DFT results

compound; space group; system; method; remark; result
KLi₂AsSe₄; I-42m, no. 121; Mn(Li) defect; r²SCAN+rVV10 with HSE06 band edges; further charges may be stable; "(+1/0) CTL above the VBM 1.66 eV; (+1/0) CTL below the CBM 0.13 eV"
HgAuUTe₃; Cmcm, no. 63; -; r²SCAN+rVV10; -; "magnitude of C_Q(Au) 183 MHz; Au NQR frequency ν_NQR (highest line) 98.8 MHz"
SrLaSi2; Cmcm; -; r2SCAN; -; "magnitude of C_Q(La) 58.5 MHz; La NQR frequency ν_NQR (highest line) 12.5 MHz"
Ca₂LaIr; Cmcm, no. 63; Ir-193 Mossbauer data; r²SCAN+rVV10; -; "QS(Ir) -4.34 mm/s; principal EFG component V_zz at the Ir site -27.1 ×10²¹ V/m²; η of the EFG at Ir 0.47"
zinc-blende GaAs; F-43m, no. 216; Ga(As)-Se(As) associate; r2SCAN; -; "(+1/0) CTL above the VBM 0.04 eV; (0/-1) CTL above the VBM 0.30 eV"
Cu₃Ni₃S₈; R-3m, no. 166; -; r²SCAN + SOC; -; "magnetocrystalline anisotropy energy per unit volume 0.011 MJ/m³; magneto-crystalline anisotropy energy E_MCA 0.0052 meV per magnetic atom"
Y₂Pt₄AuSi₃; P-4m2, no. 115; -; r2SCAN; -; "principal EFG component V_zz at the Au site -7.71 ×10²¹ V/m²; η of the EFG at Au 0.00; magnitude of C_Q(Au) 102 MHz; Au NQR frequency ν_NQR (highest line) 51.0 MHz"
SrAuNpTe₃; Cmcm, no. 63; -; r²SCAN+rVV10; -; "magnitude of C_Q(Au) 90.8 MHz; Au NQR frequency ν_NQR (highest line) 51.6 MHz"
Bi₂Sb₂Te₃Se₃; R3m, no. 160; holes in the valence band; HSE06 + SOC; -; "thermoelectric power at 900 K and a carrier density of 1e+18 cm⁻³ 34 μV K⁻¹; thermoelectric power at 900 K and a carrier density of 1e+19 cm⁻³ 71 μV K⁻¹"
Sr2SnO4; Cmce; holes; HSE06 + SOC; -; "maximum S²σ/τ at 300 K 13 ×10¹⁰ W/(m K² s); maximum S²σ/τ at 600 K 18 ×10¹⁰ W/(m K² s); maximum S²σ/τ at 900 K 20 ×10¹⁰ W/(m K² s)"
Sc4PtZn3; P4/mmm; -; r2SCAN; -; "principal EFG component V_zz at the Pt site -9.60 ×10²¹ V/m²; η of the EFG at Pt 0.00"
Sr₃GeO₅; P4/ncc, no. 130; Geᵢ defect; r²SCAN with HSE06 band edges; further charges may be stable; classical barrier for nonradiative hole capture in charge state 0 0.27 eV
LiTlUS3; Cmcm; -; r2SCAN; -; theoretical E_g^SOC 0.38 eV
PdSiSe3; C2/m; holes; r²SCAN + SOC; The undoped crystal's own electrons and holes change the coefficient by 10 μV/K or more up to 10¹⁸ per cm³ at 900 K, and the second set's often at heavier doping and lower temperature too. Those values hang on the gap, and on giving electrons and holes the same relaxation time. r2SCAN usually makes a gap too narrow; maximum S²σ/τ at 300 K 16 ×10¹⁰ W/(m K² s)
rhombohedral BaTiO₃ (11-20) grown on zircon-type NbBO₄ (100); -; -; r²SCAN+rVV10; -; dipole potential step across the interface -1.91 eV
MgB₉N; R-3m, no. 166; O(N) defect, in the growth limit that most favours this defect; r²SCAN with HSE06 band edges; further charges may be stable; "defect formation energy of the +1 charge state for E_F at the valence band edge -0.70 eV; defect formation energy of the 0 charge state for E_F at the valence band edge 1.64 eV"
Ca₄IrAg; C2/c, no. 15; Ir-193 Mossbauer data; r2SCAN; -; "QS(Ir) -4.72 mm/s; principal EFG component V_zz at the Ir site -30.6 ×10²¹ V/m²; η of the EFG at Ir 0.11"
AuSn2As3; Cc; 197Au Mössbauer spectrum; r²SCAN+rVV10; -; "QS(Au) 1.16 mm/s; principal EFG component V_zz at the Au site 9.97 ×10²¹ V/m²; η of the EFG at Au 0.77"
AgCrP₂Se₆; C2, no. 5; -; r²SCAN+rVV10; -; "1D u_rms(Ag) at 0 K 0.058 Å; 1D u_rms(Cr) at 0 K 0.044 Å; 1D u_rms(P) at 0 K 0.047 Å; 1D u_rms(Se) at 0 K 0.045 Å"
Ta₄Ir₅Sb₅; I-4, no. 82; -; r2SCAN; signs depend on the cell's orientation; "second-harmonic generation coefficient d31 2.16 pm/V; second-harmonic generation coefficient d14 0.31 pm/V"
pyrochlore La2Hf2O7; Fd-3m; electrons; HSE06 + SOC; -; "thermoelectric power at 900 K and a carrier density of 1e+18 cm⁻³ -810 μV K⁻¹; thermoelectric power at 900 K and a carrier density of 1e+19 cm⁻³ -611 μV K⁻¹; thermoelectric power at 900 K and a carrier density of 1e+20 cm⁻³ -413 μV K⁻¹; thermoelectric power at 900 K and a carrier density of 1e+21 cm⁻³ -214 μV K⁻¹"
rhombohedral GeSb₂Te₄ (0001) on rhombohedral IrF₃ (01-12); -; -; r²SCAN+rVV10 with HSE06 band edges; this method missed its lab check; CBM of the film relative to the substrate -1.98 eV
Sc₄IrAl₃; Pmmm, no. 47; Ir-193 Mossbauer data; r2SCAN; -; "QS(Ir) -2.21 mm/s; principal EFG component V_zz at the Ir site -12.9 ×10²¹ V/m²; η of the EFG at Ir 0.84"
rhombohedral perovskite LaAlO₃; -; Ca(La)-Vac(Al) associate; r2SCAN; "the host may rearrange around Ca_La–v_Al(0); a level of Ca_La–v_Al may be missing"; (0/-4) CTL above the VBM 0.62 eV